{"compound": "NiYScSiO6", "space_group": "#146", "method": "SCAN", "net magnetization [μB/atom]": 0.2}
{"compound": "orthorhombic MoB", "system": "biaxial ε∥ = +1%, (010) plane", "method": "optB88-vdW", "DOS near EF (about ±0.2 eV) [states/eV per atom]": 0.467, "average electron speed at the Fermi level [10⁵ m/s]": 5.564, "ΔE vs. the undeformed cell [meV/atom]": 3.539, "⟨σ∥⟩ (tension positive) [GPa]": 5.029}
{"compound": "Ti2N2O", "space_group": "#139", "method": "DFT-LDA", "heat of formation [eV per atom]": -2.3}
{"compound": "Ca2RhCuGa", "space_group": "#44", "method": "GGA-PBEsol", "bulk elastic modulus [GPa]": 68}
{"compound": "MgHf3C4", "space_group": "#221", "method": "HISS", "wavenumber of the lowest-lying optical phonon at the Brillouin zone centre (negative if imaginary) [cm^-1]": 125.7}
{"compound": "La4Cu3Ge", "space_group": "Pmm2", "system": "+1.6% biaxial strain in the (001) plane", "method": "GGA-PBEsol", "unit-cell edge length a [Å]": 4.215, "b-axis lattice constant [Å]": 4.360, "c [Å]": 10.54, "mass density [g/cm^3]": 7.017, "mean nearest-neighbor separation [Å]": 2.784, "smallest first-neighbour distance of lanthanum [Å]": 2.982}
{"compound": "Cs4AuHCl2", "space_group": "#10", "system": "uniaxial [010] strain of +1.5%, laterally clamped", "method": "optB86b-vdW", "computed energy gap [eV]": 2.3}
{"compound": "MgZnO2", "space_group": "P-4m2", "system": "-4.5% biaxial strain in the (001) plane", "method": "r2SCAN meta-GGA", "unit-cell edge length a [Å]": 3.085, "c [Å]": 9.634, "mass density [g/cm^3]": 4.408, "mean nearest-neighbor separation [Å]": 1.951, "smallest first-neighbour distance of zinc [Å]": 1.963, "longest Zn bond length in the first coordination shell [Å]": 1.968}
{"compound": "MgHgGe2As4", "space_group": "#82", "system": "uniaxial [001] strain of +2.4%, laterally clamped", "method": "PET-OMAD-S (machine-learned potential)", "wavenumber of the lowest-lying optical phonon at the Brillouin zone centre (negative if imaginary) [cm^-1]": 34.19}
{"compound": "Ca2ZnO3", "space_group": "#71", "method": "GGA-PBEsol", "electron effective mass [m_e]": 0.36}
{"compound": "D0a TiCu3", "system": "-1.5% strain applied along the [100] axis", "method": "HSE12", "computed energy gap [eV]": 0.0}
{"compound": "In7N2P5", "space_group": "#160", "method": "HSE06 hybrid DFT", "remark": "doubtful: it includes the strain energy of another functional's geometry", "heat of formation [eV per atom]": -0.1}
{"compound": "Bi4S4Br2ICl", "space_group": "#42", "method": "SCAN+rVV10", "electron effective mass [m_e]": 0.18}
{"compound": "anti-rutile Ti2N", "system": "+0.75% strain applied along the [110] axis", "method": "r2SCAN meta-GGA", "mean strain normal to the load axis [%]": -0.138}
{"compound": "Ba2La2O2Se2S", "space_group": "C2/m", "method": "HSE06 hybrid DFT", "remark": "doubtful", "hole effective mass (harmonic mean over directions) [m_e]": 1.194}
{"compound": "LN-type ZnTiO3", "system": "biaxial ε∥ = -3%, (0001) plane", "method": "GGA-PBEsol", "static k value": 30, "observed": "unstrained ZnTiO3 (R-3): static permittivity 20 (at 1 MHz)"}